{"formula": "MgScNpO6", "sg": "P-31c, no. 163", "xc": "DFT (r2SCAN)", "number of 2p electrons per oxygen atom in filled states": 4.7, "occupied O 2p band center relative to the valence band maximum [eV]": -2.21}